Computed values

With DFT (r2SCAN), we obtain for quadruple perovskite NaCu₃Ru₄O₁₂ a mean spins with what they induce (Cu) of 0.51 μB and a mean spins with what they induce (Ru) of 1.88 μB.

With DFT (r2SCAN), we obtain for hexagonal Zr₆CrAl₂ (space group P6̄2m) a mean spins with what they induce (Cr) of 1.98 μB.

With DFT (r2SCAN), we obtain for rhombohedral SnVS₂ (space group R3̄m) (remark: With all its spins parallel, the crystal lies 23 meV per spin above this order in r2SCAN, which is far more than in the model. So its spins don't follow the model, and none of these values can be relied on) a mean spins with what they induce (V) of 1.58 μB.

With r²SCAN+U, we obtain for monoclinic LiCoP₂O₇ (space group P2₁) a mean spins with what they induce (Co) of 4 μB.

With DFT (r2SCAN), we obtain for rhombohedral SrBiF₆ (space group R3̄m) a mean spins with what they induce (Bi) of 0.30 μB and a mean spins with what they induce (F) of 0.09 μB.

Calculations on NiRu2Ir9 (space group P4/mmm) with DFT (r2SCAN) yield a mean spins with what they induce (Ni) of 0.62 μB.

With DFT (r2SCAN), we obtain for tetragonal TiCo₂Ga₅ (space group I4/mmm) a mean spins with what they induce (Co) of 0.32 μB.

Calculations on trigonal TlMnAs₃S₆ (space group P31c) with DFT (r2SCAN) yield a mean spins with what they induce (Mn) of 4.95 μB.

With r²SCAN+U+rVV10, we obtain for BiFe2Cl8 (space group C2/m) a mean spins with what they induce (Fe) of 4.5 μB.

With DFT (r2SCAN), we obtain for monoclinic Tm₂Fe₂Si₂C (space group C2/m) (remark: With all its spins parallel, the crystal lies 23 meV per spin above this order in r2SCAN, which is far less than in the model. So its spins don't follow the model, and none of these values can be relied on) a mean spins with what they induce (Fe) of 1.21 μB.

Calculations on cubic ScMoF₆ (space group Fm3̄m) with r²SCAN+U yield a mean spins with what they induce (Mo) of 3 μB.

With DFT (r2SCAN), we obtain for tetragonal MnGa₂S₄ (space group I4̄2m) a mean spins with what they induce (Mn) of 5 μB.